Computed values

DFT-r2SCAN predicts that ordered Mg$_{0.75}$Zn$_{0.25}$O (P$\bar{4}$3m) has a bulk modulus K of 131 GPa.
r2SCAN+rVV10 gives La2Ni2Ir (Immm) a bulk modulus K of 105 GPa.
DFT-r2SCAN gives AcMg$_{3}$Zn$_{2}$ (P6/mmm) a bulk modulus K of 47 GPa.
DFT-PBEsol predicts that TaZn$_{3}$ (Pm$\bar{3}$m) has a bulk modulus K of 149 GPa.
r2SCAN+U predicts that Sr$_{16}$V$_{12}$O$_{39}$ (P$\bar{1}$) has a bulk modulus K of 145 GPa.
DFT-r2SCAN gives CsCl-type RhGa a bulk modulus K of 211 GPa.
r2SCAN+D4 predicts that ScSbSe$_{3}$ (R3m) has a bulk modulus K of 35 GPa.
DFT-r2SCAN gives Li3GaGeO5 (Pna21) a bulk modulus K of 84 GPa.
DFT-r2SCAN gives rock-salt HoBi a bulk modulus K of 60 GPa.
DFT-r2SCAN predicts that Ti$_{9}$SnO$_{20}$ (C2/m) has a bulk modulus K of 202 GPa.
DFT-PBEsol predicts that Ti$_{5}$Si$_{4}$ (Pnma) has a bulk modulus K of 153 GPa.
r2SCAN+rVV10 predicts that ordered Ag$_{2}$Te$_{0.5}$S$_{2.5}$ (I4/m) has a bulk modulus K of 80 GPa.